DFT-r2SCAN gives an O atom (bonded to 1 In and 2 Ga; 3.42 Å from the defect) at interstitial H (charge -1; as a hydroxyl; nearest metals Zn at 2.6 Å, In at 2.7 Å, In at 2.7 Å, Ga at 3.0 Å and Ga at 3.3 Å) in underdense amorphous InGaZnO₄ of density 5.24 g/cm³ (remark: not checked against measurements; a learned potential made the glass; metals trap two of the electrons, and in HSE06 such forms are almost never as stable as charge +1; includes a lasting rearrangement of the glass; without the cell's charged background, about 0.2 eV higher per unit of positive charge; with the core hole its sign may differ) an initial-state O 1s binding-energy shift (relative to its element's mean in the defect-free film) of -0.19 eV and an initial-state O 1s binding-energy shift (relative to the same atom without the defect) of -0.21 eV.